Simulation summary

LDA gives rhombohedral Sb4Te3 in R-3m, no. 166 (remark: doubtful: it includes the strain energy of another functional's geometry) an E_form of -0.08 eV per atom.
HSE06 gives monoclinic Ba2Na2Te2Se in C2/m, no. 12 an E_form of -1.59 eV per atom.
PET-OMat-S (machine-learned potential) gives orthorhombic LaPd3Ge (lanthanum palladium germanide) in Imma, no. 74 an E_form of -0.74 eV per atom.
PET-OMat-S (machine-learned potential) predicts that tetragonal Nb-Co-Al compound NbCo4Al5 in P4/mmm, no. 123 has an E_form of -0.55 eV per atom.
r2SCAN gives orthorhombic CoRh2Te2Se2 in Imma, no. 74 an E_form of -0.32 eV per atom.
WC gives triclinic copper(II) hexafluorosilicate (CuSiF6) in P-1, no. 2 (remark: doubtful: it includes the strain energy of another functional's geometry) an E_form of -2.45 eV per atom.
PBEsol gives trigonal Sr-Mg-Bi compound SrMg5Bi4 in P-3m1, no. 164 an E_form of -0.42 eV per atom.
PET-OMat-S (machine-learned potential) gives tetragonal Ba-Pt-Zn-Ga compound BaPtZnGa2 in I-4m2, no. 119 an E_form of -0.52 eV per atom.
MACE-MPA-0 (machine-learned potential) predicts that orthorhombic Cu2ZnPbTe4 (copper zinc lead telluride) in Aem2, no. 39 has an E_form of -0.19 eV per atom.
r2SCAN predicts that triclinic Fe-Co-Ni compound Fe10CoNi in P-1, no. 2 has an E_form of -0.08 eV per atom.
PET-OMat-S (machine-learned potential) gives tetragonal Ni-Ag-Cu compound Ni2AgCu3 in P4/mmm, no. 123 an E_form of 0.08 eV per atom.
r2SCAN gives monoclinic Ti-Pd-Ag compound TiPd2Ag4 in C2/m, no. 12 an E_form of -0.17 eV per atom.